Computed values

With GGA-PBEsol, we obtain for a neutral niobium-on-carbon antisite (Nb_C) (site 4 of 4) in VTa2NbC4 (No. 25) (supercell size: 32 atoms) a DOS within ~0.4 eV of EF of 0.391 states/eV per atom.

Calculations on ZrNbCN (No. 160) with GGA-PBEsol yield a DOS within ~0.4 eV of EF of 0.332 states/eV per atom.

Calculations on Ge7Si (No. 146) with DFT-LDA (remark: doubtful) yield a DOS within ~0.4 eV of EF of 0.185 states/eV per atom.

Calculations on neutral copper in an interstitial position (Cu_i) in Ge3C (No. 186) (supercell size: 32 atoms) with GFN1-xTB (tight binding) yield a DOS within ~0.4 eV of EF of 0.178 states/eV per atom.